formula  symmetry  case  theory  remark  result
Rh2NiAl  Fm-3m  (110) surface, 6.2 Å film  GGA-PBEsol  -  mean density of states in a window of roughly ±0.2 eV centred on EF 1.216 states/eV per atom; spin polarization around the Fermi energy -11.74 %; maximum site-projected spin moment 0.668 μB
ruthenium monoboride (RuB)  P6̄m2  -  optPBE-vdW  -  mean density of states in a window of roughly ±0.2 eV centred on EF 0.295 states/eV per atom; avg. Fermi velocity vF 6.322 10⁵ m/s
Al₇Co₂Fe₂(0 1 0) slab  C2/m  3.7 Å thick layer  PBEsol+SOC  -  mean density of states in a window of roughly ±0.2 eV centred on EF 0.953 states/eV per atom; maximum site-projected spin moment 1.404 μB; largest magnitude of the atomic orbital moment μL 0.087 μB
Ga₄Mn₃(101̄1) slab  R3̄m  3.5 Å thick layer  r2SCAN+rVV10  doubtful  mean density of states in a window of roughly ±0.2 eV centred on EF 0.349 states/eV per atom; spin polarization around the Fermi energy 15.44 %